DFT results

| formula | symmetry | case | functional | remark | result |
|---|---|---|---|---|---|
| monoclinic-phase (001) HfO2 on top of a-SiO2 | - | Hf atom (bonded to 5 O at 2.00 to 2.63 Å and 1 Hf at 3.24 Å; 1.7 Å from the defect's centre; 1.1 Å into the monoclinic HfO2 from the interface) at an O vacancy (charge 0; 0.7 Å into the monoclinic HfO2 from the interface) in a stack | r²SCAN ΔSCF on HSE06 geometries | atoms' shifts narrowly missed their lab check; one small model of the interface; the frozen core made Hf's shifts 21% too large in test molecules | core-level Hf 4f binding-energy shift (relative to the mean line inside the monoclinic HfO2 without the defect) -0.69 eV |
| monoclinic-phase HfO2(010) capacitor with Mo(110) electrodes and 5.6 excess O atoms per nm² | - | Hf atom (bonded to 7 O at 1.98 to 2.31 Å; bonded to the added O; 2.7 Å into the monoclinic HfO2(010) from the electrode's outer plane) at interstitial O (1.5 Å outside the electrode's outer plane) in a stack | r²SCAN ΔSCF | atoms' shifts narrowly missed their lab check; one small model of the interface; the shift's zero is unsure by a few tenths of an eV; the frozen core made Hf's shifts 21% too large in test molecules | core-level Hf 4f binding-energy shift (relative to the mean line 3 to 5.5 Å from the metal in the monoclinic HfO2(010) without the defect) -0.70 eV |
| wurtzite aluminum nitride | - | B on the Al site complexed with Hf on the Al site, charge +1, atom: Hf with 5 N at 2.02 to 2.87 Å, part of the defect | PBEsol ΔSCF on r²SCAN geometries | such values missed their lab check, which had only other elements; the frozen core may make Hf's shifts 10 to 20% too large | core-level Hf 4f binding-energy shift (relative to Hf on Al's site at charge +1) -0.01 eV |
| amorphous HfO2 on amorphous InGaZn4O7 | - | Hf atom (bonded to 5 O at 2.02 to 2.31 Å and 1 Ga at 3.13 Å; 2.0 Å from the defect's centre; 0.3 Å into the amorphous HfO2 from the interface) at an O vacancy (charge 0; 0.6 Å into the amorphous InGaZn4O7 from the interface) in a stack | PBEsol ΔSCF on HSE06 geometries | atoms' shifts narrowly missed their lab check; one small model of the interface; the frozen core made Hf's shifts 21% too large in test molecules | core-level Hf 4f binding-energy shift (relative to the same atom without the defect) 0.01 eV; initial-state part of the Hf 4f shift (relative to the same atom without the defect) 0.27 eV; final-state (screening) part of the Hf 4f shift (relative to the same atom without the defect) -0.26 eV |
| bilayer of a-HfO2 on top of a-InGaZnO4 | - | Hf atom (bonded to 6 O at 2.02 to 2.35 Å; bonded to the added O; 0.5 Å into the amorphous HfO2 from the interface) at interstitial O (charge 0; 0.5 Å into the amorphous HfO2 from the interface) in a stack | HSE06 ΔSCF | atoms' shifts narrowly missed their lab check; one small model of the interface; the frozen core made Hf's shifts 21% too large in test molecules | core-level Hf 4f binding-energy shift (relative to the same atom without the defect) -0.09 eV |
| bilayer of a-HfO2 on top of a-InGa3Zn2O8 | - | Hf atom (bonded to 7 O at 2.00 to 2.44 Å; 3.0 Å from the defect's centre; 3.1 Å into the amorphous HfO2 from the interface) at an O vacancy (charge +2; 1.1 Å into the amorphous HfO2 from the interface) in a stack | HSE06 ΔSCF | atoms' shifts narrowly missed their lab check; one small model of the interface; includes a wider rearrangement of the stack; the frozen core made Hf's shifts 21% too large in test molecules | core-level Hf 4f binding-energy shift (relative to the same atom without the defect) 0.53 eV |
| cubic Y2O3 | Ia-3 | Hf on Y's site next to interstitial H, charge 0, on the Y site with 6 O at 2.28 Å, atom: Hf with 6 O at 2.06 to 2.14 Å, part of the defect | r²SCAN ΔSCF | such values missed their lab check, which had only other elements; the frozen core may make Hf's shifts 10 to 20% too large | core-level Hf 4f binding-energy shift (relative to Hf on Y's site at charge +1) -0.30 eV; initial-state part of the Hf 4f shift (relative to Hf on Y's site at charge +1) -0.31 eV; final-state (screening) part of the Hf 4f shift (relative to Hf on Y's site at charge +1) 0.01 eV |
| HfO2 on Si(110) with an interfacial SiO2 layer | - | Hf atom (bonded to 6 O at 1.98 to 2.28 Å; 3.4 Å from the defect's centre; 3.6 Å into the amorphous HfO2 from the SiO2/HfO2 interface nearest the channel's lower face) at an O vacancy (charge +2; 4.8 Å into the amorphous HfO2 from the SiO2/HfO2 interface nearest the channel's upper face) in a stack | PBEsol ΔSCF on HSE06 geometries | atoms' shifts narrowly missed their lab check; one small model of the interface; includes a wider rearrangement of the stack; a final state kept from drawing electrons into an empty level; the frozen core made Hf's shifts 21% too large in test molecules | core-level Hf 4f binding-energy shift (relative to the mean line inside the amorphous HfO2 without the defect) 0.72 eV; initial-state part of the Hf 4f shift (relative to the mean line inside the amorphous HfO2 without the defect) 0.79 eV; final-state (screening) part of the Hf 4f shift (relative to the mean line inside the amorphous HfO2 without the defect) -0.07 eV |
| m-phase HfO2(001) contacted on both sides by Ti3AlC(001) | - | Hf atom (bonded to 1 H at 2.01 Å and 5 O at 2.04 to 2.37 Å; bonded to the added H; 2.9 Å into the monoclinic HfO2(001) from the electrode's outer plane) at H on O's site (1.6 Å into the monoclinic HfO2(001) from the electrode's outer plane) in a stack | PBEsol ΔSCF on r²SCAN geometries | atoms' shifts narrowly missed their lab check; one small model of the interface; the stack's own moments are left out; without the defect, a final state screened by an electron from the metal, up to 1 eV under the poorly screened one; a final state screened by an electron from the metal, up to 1 eV under the poorly screened one; the frozen core made Hf's shifts 21% too large in test molecules | core-level Hf 4f binding-energy shift (relative to the same atom without the defect) -0.50 eV; initial-state part of the Hf 4f shift (relative to the same atom without the defect) -0.06 eV; final-state (screening) part of the Hf 4f shift (relative to the same atom without the defect) -0.44 eV |
| monoclinic zirconia | P2_1/c, #14 | Al on the Zr site complexed with Hf on the Zr site, charge -1, atom: Hf with 7 O at 2.04 to 2.25 Å, part of the defect | PBEsol ΔSCF on r²SCAN geometries | such values missed their lab check, which had only other elements; the frozen core may make Hf's shifts 10 to 20% too large | core-level Hf 4f binding-energy shift (relative to Hf on Zr's site at charge 0) -0.24 eV |
| HfO2 (amorphous) on WSe2 (monolayer) | - | Hf atom (bonded to 6 O at 2.04 to 2.29 Å; 3.4 Å from the defect's centre; 5.1 Å into the amorphous HfO2 from the interface) at interstitial H (charge +1; 6.7 Å into the amorphous HfO2 from the interface) in a stack | PBEsol ΔSCF on HSE06+D3(BJ) geometries | atoms' shifts narrowly missed their lab check; one small model of the interface; includes a wider rearrangement of the stack; the frozen core made Hf's shifts 21% too large in test molecules | core-level Hf 4f binding-energy shift (relative to the mean line inside the amorphous HfO2 without the defect) 0.53 eV; initial-state part of the Hf 4f shift (relative to the mean line inside the amorphous HfO2 without the defect) 0.60 eV; final-state (screening) part of the Hf 4f shift (relative to the mean line inside the amorphous HfO2 without the defect) -0.07 eV |
| bilayer of a-HfO2 on top of a-In2O3 | - | Hf atom (bonded to 6 O at 2.01 to 2.60 Å; 2.4 Å from the defect's centre; 0.6 Å into the amorphous HfO2 from the interface) at an O vacancy (charge +2; at the interface) in a stack | PBEsol ΔSCF on HSE06 geometries | atoms' shifts narrowly missed their lab check; one small model of the interface; includes a wider rearrangement of the stack; the frozen core made Hf's shifts 21% too large in test molecules | core-level Hf 4f binding-energy shift (relative to the mean line inside the amorphous HfO2 without the defect) 0.30 eV; initial-state part of the Hf 4f shift (relative to the mean line inside the amorphous HfO2 without the defect) 0.38 eV; final-state (screening) part of the Hf 4f shift (relative to the mean line inside the amorphous HfO2 without the defect) -0.08 eV |